DFT results

| Formula | Space group | System | Method | Remark | Solute–vacancy binding enthalpy at 0 K (positive when the pair is bound) [eV] |
|---|---|---|---|---|---|
| Nb4N3 | I4/mmm, #139 | In diffusing by the vacancy mechanism, replacing niobium, with a niobium-site vacancy as its partner | r2SCAN | not checked against measurements; the host rearranges differently round the pair and the lone vacancy | 0.58 |